Simulation summary

B$_{2}$CTe in R3m by r2SCAN+rVV10+SOC -> calculated VBM–CBM gap 0.00 eV
PdAuSn$_{2}$, (10$\bar{1}$0) surface slab, ~15 Å thick, outermost Sn replaced by In by DFT (r2SCAN) -> calculated VBM–CBM gap 0.00 eV
PbHgSeTe in P6$_{3}$mc by LAK -> calculated VBM–CBM gap 0.57 eV
ordered AlP$_{0.5}$As$_{0.25}$Sb$_{0.25}$ in Cm by HSE06@PBE -> calculated VBM–CBM gap 1.42 eV
wurtzite CdO in P63mc, (11-20) surface, 7.3 Å film by HSE03 -> calculated VBM–CBM gap 1.68 eV; vs experimental value: CdO (Fm-3m): optical gap 2.3 eV (undoped)
BiSbSeTe$_{2}$ in R3m, freestanding sheet, 3-layer stack by DFT (LDA) -> calculated VBM–CBM gap 0.25 eV
CoNiGeSi in Pmc2$_{1}$, (0 1 0) surface plane, d$_{slab}$ = 17.4 Å by DFT-PBEsol -> calculated VBM–CBM gap 0.00 eV
3R-MoS2 in R3m by PBE0@PBE -> calculated VBM–CBM gap 1.88 eV
Bi$_{3}$SbSe$_{3}$Te$_{3}$ in Pm by PBE0@PBE -> calculated VBM–CBM gap 1.26 eV
ordered AlP$_{0.5}$As$_{0.5}$ in R3m, (11$\bar{2}$0) surface plane, d$_{slab}$ = 7.9 Å by hybrid DFT (HSE06) -> calculated VBM–CBM gap 1.91 eV
ordered Sn$_{0.5}$Ge$_{0.5}$O$_{2}$ in I4$_{1}$md, (1 1 0) surface plane, d$_{slab}$ = 4.6 Å by DFT (LDA) -> calculated VBM–CBM gap 2.03 eV
Fe2SSe in P4mm, sheet, 4 layers by DFT-PBEsol (remark: doubtful) -> calculated VBM–CBM gap 0.00 eV